Simulation summary

## CuNi5 (P-6m2, hexagonal), -1.5% equibiaxial strain in (0001)
hybrid DFT (HSE06) results
density of states within about 0.2 eV of the Fermi energy: 0.312 states/eV per atom
near-E_F spin polarization: -32.28 %
maximum site-projected spin moment: 1.066 Bohr magnetons

## Cd3Y2Si2 (C2/m, monoclinic), same cell size and shape as Y2Al3Si2
DFT (r2SCAN) results
density of states within about 0.2 eV of the Fermi energy: 0.424 states/eV per atom
G_Hill: 59.93 GPa
E_VRH: 155.1 GPa
isotropic Poisson ratio (VRH): 0.294
aggregate compressional wave velocity V_P: 5.374 km s⁻¹
transverse elastic wave velocity in the polycrystal: 2.901 km s⁻¹

## Cu3AsSe4 (I-42m)
hybrid DFT (HSE06) results
density of states within about 0.2 eV of the Fermi energy: 0.057 states/eV per atom

## Pt4Ba2GeSb3 (P-4m2, tetragonal), (110) biaxial strain, ε_∥ = +2.4%, ε_⊥ = 0
DFT (r2SCAN) results
remark: doubtful
density of states within about 0.2 eV of the Fermi energy: 0.555 states/eV per atom